[r2SCAN, for the best-conducting or the mean polarisation] RbAu (space group I41/amd): lowest plasmon energy (best-conducting or mean polarization) = 2.80 eV
[r2SCAN] BaRu2Sn2 (space group Fddd): plasmonic quality factor −ε1/ε2 at 633 nm = 0.00, spectral reflectance at 633 nm = 51 %, visible light transmittance of a film 10 nm thick = 31 %, ΔR between polarizations at 633 nm = 12 points, average interband ε2 from 800 to 2500 nm = 27.5, mean absorption cross section per unit volume of a small sphere in water at wavelengths from 700 to 1350 nm = 5.8 μm² per μm³
[G₀W₀@HSE06 (with r2SCAN's spin-orbit coupling added)] AgPbBiF8 (space group I-4), start: HSE06: minimum direct G0W0 band gap with spin-orbit coupling (HSE06 starting point) = 3.57 eV, excess of the smallest direct quasiparticle bandgap over the fundamental one in one-shot GW from HSE06, with spin–orbit interaction = 0.05 eV
[an independent-particle absorption spectrum (r2SCAN, shifted to G0W0's gap)] Li3LaSbAs (space group P2/m), gap: G0W0, wavelength: 1064, thickness: 500: computed absorption onset relative to the band gap = 0.52 eV, polarization anisotropy of the absorption onset = 0.35 eV, abs. coeff. (1064 nm) = 0.93 per μm, maximum theoretical power conversion efficiency (PCE) of a solar absorber layer 500 nm thick = 14.2 %, n at 1064 nm = 3.81, birefringence value (Δn) at λ = 1064 nm = 0.246
[PBEsol] Li3Tc2Si4 (space group P-3m1): net spin moment = 0.00 μB/atom
[r2SCAN] Ru2BeO (space group P3m1), ISPIN = 1: E_f = -1.34 eV/atom
[r2SCAN+rVV10] 1201-type TlSr2CuO5: mass density = 7.21 g/cm3, decomposition energy ΔEd (compound minus competing phases) = 21 meV per atom, cohesive energy = 4.61 eV/atom, Fermi-level density of states = 0.32 per eV per atom
[r2SCAN, of the electrons alone, at long wavelengths] LaTaON2 (space group C2): RI = 2.990, refractive index anisotropy (Δn) = 0.289
[r2SCAN+rVV10] Zr2NCl2 (space group P-3m1): E_f = -2.03 eV/atom
[PBE] YRuRhB2 (space group Fdd2): spin polarization of the current (negative for minority spin) = 0.0 %
[r2SCAN] Ba5O4(O2) (space group Cm): volume = 20.2 Å³/atom
[r2SCAN] UHfC2 (space group I41/amd): E_f = -0.63 eV/atom
[r2SCAN] NaGaO2 (space group R-3m): net spin moment = 0.00 μB/atom
[r2SCAN] YHTe (space group P-6m2), temperature: 300, carriers: holes, doping: 19: hole deformation potential = 1.8 eV, high-frequency dielectric constant used as input to AMSET = 9.5, εs (AMSET input) = 15.6, polar phonon effective energy ħω_eff = 40 meV, longitudinal modulus M passed to AMSET = 146 GPa
[r2SCAN+D4] ZnAs2O3Cl2 (space group Pnma): lowest zone-centre optical mode frequency = -69 1/cm, highest Γ-point phonon frequency including LO–TO splitting = 870 1/cm
[r2SCAN] SrO (space group P63/mmc): mass density = 5.04 g/cm3, decomposition energy ΔEd (compound minus competing phases) = 48 meV per atom, cohesive energy = 5.25 eV/atom; vs observed: SrO (Fm-3m): cohesive energy 1002 kJ/mol (heats of formation); SrO (rock-salt, Fm-3m): density 5.1 g/cm³
[PBEsol] (111) Nb12AlGe2Te surface (space group Fm-3), different surface termination: surface energy = 1.89 J m-2
[r2SCAN] La3Pt4 (space group R-3): volume = 23.3 Å³/atom
[HSE06] Pb2Ta2O7 (space group Ima2): computed energy gap = 3.68 eV
[r2SCAN] HgHfO3 (space group R-3c): mass density = 10.87 g/cm3, cohesive energy = 5.44 eV/atom
[rev-vdW-DF2] Hf2Bi (space group I4/mmm): E_f = -0.10 eV/atom
[r2SCAN+rVV10] AlSbI5 (space group C2): computed energy gap = 1.92 eV
[r2SCAN+U] Li2TiVO4 (space group P2/m): computed direct gap Eg^dir = 0.62 eV
[an independent-particle absorption spectrum (r2SCAN+rVV10, shifted to HSE06's gap)] Sr2Sb2O2S3 (space group C2/m): birefringence value (Δn) at λ = 589 nm = 1.755, n at 589 nm = 3.43, computed absorption onset relative to the band gap = 0.15 eV
[r2SCAN+rVV10] Ag2AlBSe4 (space group I-4): ε(0) = 9.4
[r2SCAN] cubic BiO2: net spin moment = 0.00 μB/atom
[r2SCAN+rVV10, for the best-conducting or the mean polarisation] SeIBr2 (space group Imm2): lowest plasmon energy (best-conducting or mean polarization) = 4.09 eV
[r2SCAN] ReAlSi (space group Ibam): effective mass of electrons = 0.54 m0
[r2SCAN, at 0 K, by one route] NbOBr2 (space group C2): spontaneous polarization = 22.1 μC cm⁻²
[r2SCAN] LaB2C4 (space group C2/c): E_f = -0.34 eV/atom
[r2SCAN+D4] TeCl4F2 (space group I4/m): volume = 24.6 Å³/atom
[r2SCAN] CdBe(SCN)4 (space group P21): E_f = -0.04 eV/atom